DFT results

Crystal & Symmetry & Case & Theory & Remark & Result \\
\hline
tetragonal TiAl3 & I4/mmm & interstitial I atom, minimum-energy configuration, I_Al plus kicked-out Al, I coordination 4 Ti + 8 Al, off-lattice host Al, I2(g) as the I reservoir & DFT-r2SCAN & not checked against measurements; the lowest interstitial has a host atom off its site, which may take a high barrier to reach; a lower, broken-up form of the interstitial isn't counted & solution energy E_sol excluding zero-point energy 5.14 eV; dissolution energy including zero-point vibrational energy 5.16 eV \\
the aqueous cleavage of the Si-O bond of Si(OH)F2-OH by F⁻ & - & 3 further explicit waters, etchant at 1 mol/L, an alternative to the lowest path found, associative path & r2SCAN-D4/SMD//B3LYP-D4 & this method missed its lab check & effective activation Gibbs energy at 25 °C (maximum rise above the lowest preceding minimum, reactants included) 69.1 kJ/mol \\
SiO2/Si0.75Ge0.25(001) strained to Si & - & interstitial H (charge 0; spin moment 1 μB; 0.9 Å into the amorphous SiO2 from the interface; nearest its centre are H at 0.0 Å, Si at 1.5 Å and O at 2.4 Å) in a stack & PBEsol on HSE06 geometries & atoms' shifts narrowly missed their lab check; one small model of the interface; the alloy is an ordered stand-in & initial-state Si 2p binding energy shift due to the defect, for a single atom 3.7 Å from the defect centre -0.03 eV \\
zinc-blende ZnSe & - & defect pair of a Li dopant on a Zn site and a missing Zn atom, charge -1, Cs symmetry, atom: the defect's Li, with 3 Se as neighbours & DFT-r2SCAN & - & single-atom spring constant k_max along the stiffest direction with all other atoms clamped 4.25 eV/Å²; on-site force constant along the intermediate principal axis (all other atoms fixed) 3.20 eV/Å²; self-force constant along the softest principal axis with the rest of the lattice frozen 1.01 eV/Å² \\